Simulation summary

DFT (PBEsol) gives Be2CuGaS4 [I-42m] a volume of 16.1 Å³ per atom. r2SCAN meta-GGA gives Nb₂Ti [#194] a density of states within about 0.4 eV of the Fermi level of 1.132 states/eV per atom and a highest zone-centre vibration of the computed cell of 290.2 cm⁻¹.